We ran hybrid DFT (HSE06) on Li2ZnSiS4 (Pmn21) and found that its theoretical least direct gap is 4.09 eV.
We ran hybrid DFT (HSE06) on Na2Ba6Nb2O9(PO4)2 (P-3m1) and found that its theoretical least direct gap is 4.68 eV.
We ran hybrid DFT (HSE06) on AgOF (Immm) and found that its theoretical least direct gap is 1.67 eV and its theoretical band gap with spin-orbit coupling is 1.63 eV.
When In₇VSe₂₀ (P1) is calculated with hybrid DFT (HSE06), the theoretical least direct gap is 1.99 eV.